Simulation summary

| Formula | System | Theory | Remark | Result |
|---|---|---|---|---|
| a-SiO<sub>2</sub> with a surface OH coverage of 4.1 per nm² | reaction O-H* + Hf(OiPr)4 → O-Hf(OiPr)3* + iPrOH (Hf(OiPr)4 = tetraisopropoxohafnium) at a full inhibitor layer of acetic acid (bound by AcOH + OH* → C2H3O2* + H2O; 3.4 per nm²), 1.45 nm² cell | ωB97M-V//r2SCAN+rVV10 | not checked against measurements; from a constrained structure, not a true saddle; one patch of a glass that a learned potential made; the slab has a lower form; the true top may be higher | transition-state energy (relative to the separated reactants) -0.85 eV; activation barrier (from the adsorbed state) 1.00 eV; shift of the transition-state energy by the inhibitor (inhibited less uninhibited surface, each at its best site) 0.40 eV |
| a-Al<sub>2</sub>O<sub>3</sub> with a surface OH coverage of 7.2 per nm² | reaction [C5H7O2]* + Mo(NtBu)2(NMe2)2 → NMe2* + [C5H7O2]Mo(NtBu)2(NMe2) (Mo(NtBu)2(NMe2)2 = bis(tert-butylimido)bis(dimethylamido)molybdenum) at a full inhibitor layer of acetylacetone (enol) (bound by Hacac + OH* → C5H7O2* + H2O; 3.6 per nm²), 1.11 nm² cell | optB88-vdW//r2SCAN+rVV10 | not checked against measurements; a lower path may exist; from a constrained structure, not a true saddle; one patch of a glass that a learned potential made; the slab has a lower form | transition-state energy (relative to the separated reactants) 5.11 eV |
| amorphous Si<sub>3</sub>N<sub>4</sub> with 4.3×10¹⁴ cm⁻² NH<sub>2</sub> and 4.3×10¹⁴ cm⁻² NH | reaction C11H19O2* + H2 → Hthd + H* at a full inhibitor layer of 2,2,6,6-tetramethyl-3,5-heptanedione (enol) (bound by Hthd + NH2* → C11H19O2* + NH3; 1.7 per nm²), 1.16 nm² cell | optB88-vdW//r2SCAN+rVV10 | r2SCAN+rVV10 missed its lab check on layers' densities and losses; crowded by its periodic images; its edge-sharing tetrahedra may be unusually reactive; one patch of a glass that a learned potential made; the slab has a lower form | transition-state energy (relative to the separated reactants) 1.86 eV; largest barrier from a minimum on the path itself 1.75 eV |
| clean Cu(111) | reaction [C4H9S]* + Si2Cl6 → Cl* + [C4H9S]Si(SiCl3)Cl2 at a full inhibitor layer of butanethiol (bound by BuSH → C4H9S* + ½ H2; 6.1 per nm²), less one molecule per cell,, 1.48 nm² cell | rev-vdW-DF2//r2SCAN+rVV10 | not checked against measurements | transition-state energy (relative to the separated reactants) 1.64 eV; activation barrier (from the adsorbed state) 2.18 eV; reaction energy (from the separated reactants to the adsorbed products) 0.16 eV; reaction energy (from the separated reactants to the separated products) 0.42 eV |
| bare Mo(110) | reaction TiCl4 → TiCl2* + Cl* + Cl* (in which further bonds part too), 1.12 nm² cell | rev-vdW-DF2//r2SCAN+rVV10 | r2SCAN+rVV10 missed its lab check on barriers; a higher saddle may lie on the way; an unconfirmed saddle; the saddle may be that of another motion | transition-state energy (relative to the separated reactants) -3.65 eV; largest barrier from a minimum on the path itself 0.01 eV |
| amorphous HfO2 with 6.7 OH per nm² | reaction O-H* + Hf(MeCp)2Me2 → O-Hf(MeCp)Me2* + MeCpH (Hf(MeCp)2Me2 = dimethylbis(methylcyclopentadienyl)hafnium) at a full inhibitor layer of aniline (bound by aniline + OH* → C6H6N* + H2O; 4.2 per nm²), 1.19 nm² cell | rev-vdW-DF2//r2SCAN+rVV10 | not checked against measurements; from a constrained structure, not a true saddle; one patch of a glass that a learned potential made | transition-state energy (relative to the separated reactants) 5.99 eV; shift of the transition-state energy by the inhibitor (inhibited less uninhibited surface, each at its best site) 5.86 eV |
| NH-terminated TiN(111) (a full NH monolayer on the sites of the next N layer) | reaction N-H* + MoO2Cl2 → N-MoO2Cl* + HCl, 0.93 nm² cell | rev-vdW-DF2//r2SCAN+rVV10 | r2SCAN+rVV10 missed its lab check on barriers | transition-state energy (relative to the separated reactants) 0.26 eV |
| clean Ru(0001) | reaction MoO2Cl2 → MoO2Cl* + Cl* at a full inhibitor layer of bis(dimethylamino)dimethylsilane (bound by SiMe2(NMe2)2 → SiC6H17N2* + ½ H2; 1.9 per nm²), 1.57 nm² cell | r2SCAN+rVV10 | not checked against measurements; the inhibitors move aside, over an unknown barrier; the top may be a constrained point on the way into the layer | transition-state energy (relative to the separated reactants) -0.79 eV |